DFT results

* dissociative electron capture by gaseous SeOCl to give SeO + Cl⁻: PBE0-D3(BJ)//ωB97X-D3(BJ) (remark: not checked against measurements) 0 K thermochemical limit for the reaction -1.15 eV
* the gas-phase dissociative ionization e⁻ + HOBr → OH⁺ + Br + 2 e⁻: ωB97M-V//ωB97X-D3(BJ) (remark: not checked against measurements) 0 K thermochemical limit for the reaction 15.00 eV
* gas-phase dissociative ionization e⁻ + Nb(NtBu)Cl2 → Nb(NtBu)Cl + Cl⁺ + 2 e⁻: B2GP-PLYP-D3(BJ)//ωB97X-D3(BJ) (remark: not checked against measurements) 0 K thermochemical limit for the reaction 17.92 eV
* electron-attachment-induced dissociation of gaseous WS into W⁻ and a neutral sulfur atom: PBE0-D3(BJ)//ωB97X-D3(BJ) (remark: not checked against measurements; includes a large, rough spin-orbit shift; a ground state's spin is unsure) 0 K thermochemical limit for the reaction 3.97 eV
* formation of the NH3⁺/Mo(CO)2⁻ ion pair in electron collisions with free Mo(CO)2(NH3) molecules: CCSD(T)//ωB97X-D3(BJ) (remark: not checked against measurements; some of this molecule's thresholds have a large triples correction; a ground state's spin is unsure) 0 K thermochemical limit for the reaction 10.05 eV
* gas-phase ion-pair formation e⁻ + Hacnac → CH3NHC(CH3)CHCO⁺ + CH3⁻ + e⁻, parent molecule: 4-methylamino-3-penten-2-one: ωB97M-V//ωB97X-D3(BJ) (remark: not checked against measurements) 0 K thermochemical limit for the reaction 9.04 eV
* gas-phase ion-pair formation e⁻ + BMe2(OMe) → BMe2⁺ + OCH3⁻ + e⁻: B2GP-PLYP-D3(BJ)//ωB97X-D3(BJ) (remark: not checked against measurements) 0 K thermochemical limit for the reaction 10.30 eV
* the gas-phase dissociative electron attachment e⁻ + TeF5 → TeF4⁻ + F: r2SCAN-D4//ωB97X-D3(BJ) (remark: not checked against measurements) 0 K thermochemical limit for the reaction -0.16 eV
* gas-phase electron-impact dissociative ionization e + C2F6 → C2F5⁺ + F + 2e, parent molecule: hexafluoroethane: PBE0-D3(BJ)//ωB97X-D3(BJ) 0 K thermochemical limit for the reaction 14.48 eV
* the gas-phase dissociative ionization e⁻ + In(NMe2)2 → In(NMe2)⁺ + NMe2 + 2 e⁻: r2SCAN-D4//ωB97X-D3(BJ) (remark: not checked against measurements) 0 K thermochemical limit for the reaction 7.43 eV
* the gas-phase dissociative ionization e⁻ + BMe2(NEt2) → BMe2 + NEt2⁺ (rearranged) + 2 e⁻: ωB97M-V//ωB97X-D3(BJ) (remark: not checked against measurements) 0 K thermochemical limit for the reaction 10.40 eV
* gas-phase ion-pair formation e⁻ + MoCp(CO)2(NO) → MoCp(CO)2⁺ + NO⁻ + e⁻: r2SCAN-D4//ωB97X-D3(BJ) (remark: not checked against measurements; a ground state's spin is unsure) 0 K thermochemical limit for the reaction 10.50 eV
* gas-phase dissociative electron attachment e⁻ + InCl3(NCMe) → InCl2(NCMe) + Cl⁻, NCMe: acetonitrile: B2GP-PLYP-D3(BJ)//ωB97X-D3(BJ) (remark: not checked against measurements) 0 K thermochemical limit for the reaction 0.44 eV
* the gas-phase ion-pair formation e⁻ + CoCl(NH2) → Co(NH2)⁺ + Cl⁻ + e⁻: B2GP-PLYP-D3(BJ)//ωB97X-D3(BJ) (remark: not checked against measurements; an electronic state is unsure) 0 K thermochemical limit for the reaction 8.30 eV
* dissociative electron capture by gaseous ZnH(OH) to give Zn(OH) + H⁻: B2GP-PLYP-D3(BJ)//ωB97X-D3(BJ) (remark: not checked against measurements) 0 K thermochemical limit for the reaction 2.86 eV
* gas-phase dissociative electron attachment e⁻ + MoO2Cl2(OMe2) → MoOCl2(OMe2)⁻ (as loosely held pieces) + O: PBE0-D3(BJ)//ωB97X-D3(BJ) (remark: not checked against measurements) 0 K thermochemical limit for the reaction 4.08 eV
* gas-phase dissociative ionization e⁻ + SiMe3I → SiMe2I + CH3⁺ + 2 e⁻: ωB97M-V//ωB97X-D3(BJ) (remark: not checked against measurements) 0 K thermochemical limit for the reaction 13.69 eV
* gas-phase dissociative ionization e⁻ + ScH(NHMe)2 → Sc(NHMe)2⁺ + H + 2 e⁻: CCSD(T)//ωB97X-D3(BJ) (remark: not checked against measurements) 0 K thermochemical limit for the reaction 8.78 eV
* gas-phase dissociative electron attachment e⁻ + AsHMe2 → AsHMe + CH3⁻: r2SCAN-D4//ωB97X-D3(BJ) (remark: not checked against measurements) 0 K thermochemical limit for the reaction 2.61 eV
* the gas-phase dissociative electron attachment e⁻ + SiMe(vinyl) → SiMe⁻ + C2H3: B2GP-PLYP-D3(BJ)//ωB97X-D3(BJ) (remark: not checked against measurements) 0 K thermochemical limit for the reaction 2.88 eV
* the gas-phase dissociative electron attachment e⁻ + MoH(CO)2 → Mo(CO)2⁻ + H: ωB97M-V//ωB97X-D3(BJ) (remark: not checked against measurements; unsure, as CCSD(T) disagrees) 0 K thermochemical limit for the reaction 1.76 eV
* the gas-phase dissociative electron attachment e⁻ + GeMe2(tBu) → GeMe2⁻ + tBu: PBE0-D3(BJ)//ωB97X-D3(BJ) (remark: not checked against measurements) 0 K thermochemical limit for the reaction 1.11 eV
* gas-phase dissociative ionization e⁻ + Cu(hfac) → Cu + hfac⁺ (rearranged) + 2 e⁻, hfac: hexafluoroacetylacetonato: B2GP-PLYP-D3(BJ)//ωB97X-D3(BJ) (remark: not checked against measurements) 0 K thermochemical limit for the reaction 13.90 eV
* the gas-phase dissociative ionization e⁻ + ScMe2(OH) → ScMe2⁺ + OH + 2 e⁻: PBE0-D3(BJ)//ωB97X-D3(BJ) (remark: not checked against measurements) 0 K thermochemical limit for the reaction 11.35 eV